First-principles data

the aqueous cleavage of the Mo-O bond of MoO2(OH)-OMoO2OH (a cluster model of MoO3) by HF2⁻, 3 further explicit waters, etchant at 1 mol/L, a path on which the metal first binds the new group / ωB97M-V/C-PCM//B3LYP-D4 (remark: this method missed its lab check; includes the metal's uptake of water; the metal may hold too few waters; forms with a further bridge, which can be much lower, were left out) / Gibbs energy of the reactant complex relative to the separated reactants (25 °C) -26.2 kJ/mol / Gibbs energy of the first transition state relative to the separated reactants (Mo-F forms and H transfer, 25 °C) 2.9 kJ/mol / Gibbs energy of the first intermediate relative to the separated reactants (with the bond whole and a new group other than water on the metal, 25 °C) -43.5 kJ/mol / Gibbs energy of the second transition state relative to the separated reactants (Mo-F forms and H transfer, 25 °C) -38.0 kJ/mol / Gibbs energy of the second intermediate relative to the separated reactants (with the bond whole and a new group other than water on the metal, 25 °C) -67.0 kJ/mol / Gibbs energy of the product complex relative to the separated reactants (25 °C) -9.7 kJ/mol
Si, point defect Mo_i, ground-state configuration in each charge state / DD-r2SCAN / isotropic principal value of the elastic dipole (positive if it expands the crystal) (charge +1, Fermi level at the valence band top) 3.2 eV
the gas-phase dissociative electron attachment e⁻ + nPrSH → CH2CH2SH⁻ (as loosely held pieces) + CH3, parent molecule: 1-propanethiol / ωB97M-V//ωB97X-D3(BJ) (remark: not checked against measurements) / thermochemical threshold energy at 0 K 1.72 eV
HfO2 (amorphous) on MoS2 (monolayer), Hf atom (bonded to 6 O at 2.05 to 2.23 Å; 2.4 Å from the defect's centre; 5.5 Å into the amorphous HfO2 from the interface) at an O vacancy (charge +2; 6.1 Å into the amorphous HfO2 from the interface) in a stack / HSE06 ΔSCF on HSE06+D3(BJ) geometries (remark: atoms' shifts narrowly missed their lab check; one small model of the interface; includes a wider rearrangement of the stack; the frozen core made Hf's shifts 21% too large in test molecules) / core-level Hf 4f binding-energy shift (relative to the mean line inside the amorphous HfO2 without the defect) 0.99 eV